First-principles data

Task: estimate the PBE result for tetragonal Al5CuW2 (P4/mmm, tetragonal).
Answer: formation energy per atom -0.1 eV atom⁻¹

Q: What does PET-OMAD-S (machine-learned potential) give for In2NP (P-4m2)?
A: The formation energy per atom is 0.0 eV atom⁻¹.

Task: estimate the PET-OMAD-S (machine-learned potential) result for NbRe3 (P2/m).
Answer: formation energy per atom 0.1 eV atom⁻¹

Task: estimate the PBEsol result for monoclinic V2NiPt3Si2 (Pm, monoclinic) (remark: doubtful: it includes the strain energy of another functional's geometry).
Answer: formation energy per atom -0.5 eV atom⁻¹